Simulation summary

| crystal | system | method | remark | most stable defect charge state with the Fermi energy at the valence-band maximum of Al$_{0.25}$Ga$_{0.75}$N [e] | equilibrium charge state with E$_F$ at the conduction band edge of Al$_{0.25}$Ga$_{0.75}$N [e] |
|---|---|---|---|---|---|
| N vacancy near the interface of SiO$_2$ deposited on the polar faces of Al$_{0.25}$Ga$_{0.75}$N | Al$_{0.25}$Ga$_{0.75}$N (000$\bar{1}$) N-face against SiO$_2$, interface 2, 3.2 Å into Al$_{0.25}$Ga$_{0.75}$N, site bonded to 2 Al + 2 Ga | HISS | one site in one model; shallow levels aren't counted; includes a wider rearrangement of the stack | 3 | -1 |